Computed values

alpha-Hf, (0001) plane strained biaxially by -1% / DFT (PBEsol) / resistivity times mean free path, ρλ (in the basal plane) 15.56 10⁻¹⁶ Ω m² / resistivity times mean free path, ρλ (along c) 11.09 10⁻¹⁶ Ω m² / energy relative to the unstrained cell 3.011 meV/atom / mean in-plane stress, positive in tension -2.202 GPa
ordered LiZnAs₀.₂₅P₀.₇₅ (space group P-43m) / DFT (PBEsol) (remark: doubtful) / static dielectric constant 15.7